Computed values

Task: estimate the DFT-PBEsol result for a tellurium atom occupying an arsenic lattice site (Te(As)) (site 7 of 8) in In2GaBAs4 (space group Pm, monoclinic) (site fraction 1/16) (remark: doubtful).
Answer: substitutional energy 0.4 eV

Q: What does SevenNet-0 (machine-learned potential) give for Bi substituting for Cd in CdO (space group Fm-3m) (1 in 16)?
A: The substitutional energy is 0.4 eV.

Task: estimate the DFT-HSE06 result for a germanium atom occupying an arsenic lattice site (Ge(As)) in Ag2ZnAsS4 (space group I-4, tetragonal) (site fraction 1/4) (remark: doubtful: it includes the strain energy of another functional's geometry).
Answer: substitutional energy -2.3 eV

Task: estimate the DFT-r2SCAN result for a lanthanum atom occupying a barium lattice site (La(Ba)) in BaMg2Si2 (space group I4/mmm, tetragonal) (site fraction 1/5).
Answer: substitutional energy -0.2 eV

Q: What does DFT-PBEsol give for a potassium atom occupying a strontium lattice site (K(Sr)) in Sr2Pd6Ge3 (space group P31m, trigonal) (site fraction 1/6)?
A: The substitutional energy is 2.1 eV.

Q: What does PBEsol+D3(BJ) give for a germanium atom occupying an oxygen lattice site (Ge(O)) (site 1 of 2) in orthorhombic lanthanum gallium oxide (space group Pnma, orthorhombic) (site fraction 1/24) (remark: doubtful: it includes the strain energy of another functional's geometry)?
A: The substitutional energy is 10.5 eV.

Task: estimate the vdW-DF3-opt2 result for As substituting for Sn in Ca2SnO4 (space group Pbam) (1 in 4) (remark: doubtful: it includes the strain energy of another functional's geometry).
Answer: substitutional energy 2.6 eV

Q: What does DFT-PBEsol give for a lead atom occupying a tin lattice site (Pb(Sn)) in SnGe2As4 (space group P-42m, tetragonal) (site fraction 1/4)?
A: The substitutional energy is 0.6 eV.